Calculated properties

PBEsol, with the gap widened to HSE06's predicts that CsAsCl₄ (P2₁, no. 4) has an optical dielectric constant ε∞ with the gap opened to match HSE06 of 3.0 and a static dielectric constant ε0 with a scissor correction to the HSE06 gap of 7.8.

PBEsol, with the gap widened to HSE06's predicts that InAlTe₃ (Cc, no. 9) has an optical dielectric constant ε∞ with the gap opened to match HSE06 of 7.8 and a static dielectric constant ε0 with a scissor correction to the HSE06 gap of 11.3.